Simulation summary

YSc4 (I4/m), (110) surface, 15.5 Å film by HSE06 => calculated band gap 0.0 eV
orthorhombic TiV5 (Cmmm), (100)-oriented surface, 8.6 Å film by HSE06 => calculated band gap 0.0 eV
Ag2ZnF5 (Cmcm), (110) surface, 8.0 Å film by SOGGA => calculated band gap 0.0 eV
MgSc3Zn, (010) film, about 10 Å thick ({001} on the underlying tetragonal axes), with Lu for the outermost Sc by HSE06 => calculated band gap 0.0 eV
hexagonal Hf4InC2Sb (P-6m2), (11-20)-oriented surface, 6.7 Å film by PBEsol => calculated band gap 0.0 eV
monoclinic Hf2Ni2Zn3 (C2/m), (100)-oriented surface, 4.1 Å film by PBEsol => calculated band gap 0.0 eV
triclinic ordered MgPbSe1.5Te0.5 (P1), (010)-oriented surface, 10.4 Å film by HISS+SOC (remark: doubtful: the cell's symmetry or starting geometry may have kept it from a lower structure) => calculated band gap 1.2 eV
orthorhombic CaZnIn4 (Cmcm), (110)-oriented surface, 8.6 Å film by HISS => calculated band gap 0.0 eV